DFT results

Crystal  Symmetry  Case  Theory  Remark  Lowest stable charge state q [e]
wurtzite InN  -  nitrogen-site arsenic  DD-RSH-CAM  this method missed its lab check  0.00
ZrO2  Pca21  Pd on Zr's site  DD-RSH-CAM  -  -4
molybdenite (MoS2)  P6_3/mmc, no. 194  molybdenum-site aluminum  HSE06  a lower state may be missing; not checked against measurements  -2
4H-SiC  -  silicon-site tungsten, Wyckoff 2a site, 4-fold coordinated by C, mean neighbour distance 1.88 Å  DD-RSH-CAM  a charge may not be stable  -1
HfZrO4  P21  Mg on Hf's site, an ordered alloy  HSE06  -  -2
zinc-blende AlAs  F-43m  interstitial B  HSE06  a lower state may be missing; this method missed its lab check  -1
fluorite CaF2  -  fluorine-site oxygen  DD-RSH-CAM  a further charge may be stable; this method missed its lab check  -1
tungstenite (WS2)  P6_3/mmc, no. 194  aluminum interstitial  r²SCAN+rVV10 with HSE06 band edges  a lower state may be missing; a further charge may be stable  0.00
h-BN  -  boron-site vanadium  DD-RSH-CAM  a charge may not be stable; this method missed its lab check  -2
diamond cubic Si  -  boron interstitial  HSE06  a lower state may be missing; a further charge may be stable; this method missed its lab check  -1
GeSi3  P-4m2, no. 115  germanium-site fluorine, chemically ordered alloy  HSE06  a charge may not be stable; this method missed its lab check  -1
ScAl7N8  Cm  Mo on Sc's site, an ordered alloy  DD-RSH-CAM  a charge may not be stable  -2